{"formula": "Ta₂SiS₂", "case": "2D sheet, two layers, parallel, S over Ta", "xc": "LDA", "work function [eV]": 5.35}
{"formula": "NbOS", "case": "sheet", "xc": "PBE", "remark": "doubtful", "work function [eV]": 6.00}
{"formula": "C", "case": "sheet, two layers, parallel, C over C", "xc": "r2SCAN+rVV10", "remark": "doubtful", "work function [eV]": 4.30}
{"formula": "TaS2", "case": "sheet, two layers, parallel, S over S", "xc": "r2SCAN+D3(BJ)", "work function [eV]": 5.11}
{"formula": "GeBiSbS₄", "case": "2D sheet, two layers, turned 180°, S over a deeper S", "xc": "PBEsol", "remark": "doubtful", "work function [eV]": 5.93}
{"formula": "HfSeTe", "case": "2D sheet, two layers, turned 180°, Te over Se", "xc": "PBE", "remark": "doubtful", "work function [eV]": 4.90}
{"formula": "Ge₂P₂Te", "case": "2D sheet, two layers, parallel, P over P", "xc": "r2SCAN+D3(BJ)", "work function [eV]": 5.16}
{"formula": "MgSiS₃", "case": "2D sheet", "xc": "rev-vdW-DF2", "remark": "doubtful", "work function [eV]": 5.17}
{"formula": "FeBr₂", "case": "2D sheet, two layers, parallel, Br over Fe", "xc": "rev-vdW-DF2", "work function [eV]": 5.41}
{"formula": "HfSTe", "case": "2D sheet", "xc": "PBE+D3(BJ)", "work function [eV]": 4.60}
{"formula": "ScSbSeTe₂", "case": "2D sheet, two layers, turned 180°, Te over Se", "xc": "PBE+D3(BJ)", "remark": "doubtful", "work function [eV]": 5.64}
{"formula": "PtClBr", "case": "sheet", "xc": "r2SCAN+rVV10", "remark": "doubtful", "work function [eV]": 5.36}
{"formula": "GeSb₂Se₄", "case": "2D sheet, two layers, parallel, Se over a deeper Se", "xc": "rev-vdW-DF2", "remark": "doubtful", "work function [eV]": 5.80}
{"formula": "VS₂", "case": "2D sheet, two layers, turned 180°, S over V", "xc": "PBE+D3(BJ)", "work function [eV]": 5.96}
{"formula": "GaSb", "case": "2D sheet, two layers, parallel, Sb over Sb", "xc": "rev-vdW-DF2", "work function [eV]": 4.52}
{"formula": "InPN₂", "case": "2D sheet, two layers, turned 180°, N over N", "xc": "PBE+D3", "remark": "doubtful", "work function [eV]": 4.16}
{"formula": "TiS₂", "case": "2D sheet, two layers, turned 180°, S over S", "xc": "vdW-DF-cx", "work function [eV]": 5.91}
{"formula": "VSSe", "case": "2D sheet", "xc": "PBE+D3(BJ)", "remark": "doubtful", "work function [eV]": 5.45}
{"formula": "NbSe₂", "case": "2D sheet, two layers, parallel, Se over Se", "xc": "rev-vdW-DF2", "work function [eV]": 5.76}
{"formula": "TiSSe", "case": "sheet, two layers, turned 180°, Se over Se", "xc": "LDA", "remark": "doubtful", "work function [eV]": 5.70}
{"formula": "SnSeTe", "case": "2D sheet, two layers, parallel, Te over Se", "xc": "PBE", "remark": "doubtful", "work function [eV]": 5.51}